First-principles data

[LDA] Cs4Cl3Br (Pmmm, no. 47), tellurium on the bromine site, 1 in 4: total magnetic moment per cell = 1.001 μ_B
[r2SCAN] InAlPSb (P3m1, no. 156), silicon on the phosphorus site, 25% Si: calculated widest gap in the density of states around E_F = 0.503 eV, calculated energy gap between occupied and unoccupied states = 0.000 eV
[MACE-MPA-0 (machine-learned potential)] MoVS2Te2 (P3m1), neutral V-on-Mo antisite, 24-atom cell, from the pure elements (remark: doubtful: it includes the strain energy of another functional's geometry): formation energy E_f = 0.0 eV
[LDA] Pb5S3Te2 (R-3m, no. 166), (11-20)-oriented surface, 8.6 Å film: electron affinity (EA) = 3.8 eV
[LDA] Ti3SnSe8 (P-3m1), sheet, 2 layers: work function Φ = 5.7 eV
[LDA] CdSnPbCl6 (P312, no. 149): calculated VBM–CBM gap = 1.6 eV
[MS2] NaCuO2 (Cmcm, no. 63), neutral interstitial sodium, 32-atom cell (remark: doubtful: the moment doesn't fit the electron count, so bands are partly filled on this k-mesh): total magnetic moment per cell = 0.835 μ_B, highest spin moment of any atom = 0.177 μ_B
[PBEsol] CsRbSiBrI5 (Imm2), (010) surface, 11.9 Å film: nearest-neighbor distance averaged over all atoms = 2.865 angstrom, separation of the film's two opposite outermost atomic planes = 11.62 angstrom, minimum distance between any two atoms = 2.410 angstrom